Calculated properties

| Compound | Space group | Functional | Result |
|---|---|---|---|
| In3Ta3O6(BO3)2 | P-62m, No. 189 | r2SCAN meta-GGA | abs(CQ) for Ta 832 MHz; highest zero-field quadrupole resonance frequency of the Ta nuclei 178 MHz; B-site Vzz 2.42 ×10²¹ V/m²; B-site field-gradient asymmetry parameter 0.00; abs(CQ) for B 2.37 MHz; highest zero-field quadrupole resonance frequency of the B nuclei 1.19 MHz |
| In3V2F9 (indium vanadium fluoride) | R-3c, No. 167 | r²SCAN+U | abs(CQ) for V 10.1 MHz; highest zero-field quadrupole resonance frequency of the V nuclei 2.17 MHz |
| SrCuV2O7 | Pnma | r²SCAN+U | abs(CQ) for Cu 103 MHz; highest zero-field quadrupole resonance frequency of the Cu nuclei 51.3 MHz |
| PbLaAgTe3 (lead lanthanum silver telluride) | P21/m, No. 11 | r²SCAN+rVV10 | abs(CQ) for La 27.7 MHz; highest zero-field quadrupole resonance frequency of the La nuclei 5.90 MHz |
| Cu2ZrSe2S | C2/m | r2SCAN meta-GGA | abs(CQ) for S 8.15 MHz; highest zero-field quadrupole resonance frequency of the S nuclei 4.35 MHz |
| LaZrSb3 | Pbcm | r²SCAN+rVV10 | abs(CQ) for Zr 31.5 MHz; highest zero-field quadrupole resonance frequency of the Zr nuclei 9.46 MHz |
| Rb2SnBr2Cl4 | I4/mmm, No. 139 | r²SCAN+rVV10 | abs(CQ) for Cl 31.5 MHz; highest zero-field quadrupole resonance frequency of the Cl nuclei 15.7 MHz |
| Ti2V2Al | I4/mmm | r2SCAN meta-GGA | abs(CQ) for V 2.28 MHz; highest zero-field quadrupole resonance frequency of the V nuclei 0.486 MHz; Al-site Vzz -0.83 ×10²¹ V/m²; Al-site field-gradient asymmetry parameter 0.45; abs(CQ) for Al 2.94 MHz; highest zero-field quadrupole resonance frequency of the Al nuclei 0.851 MHz |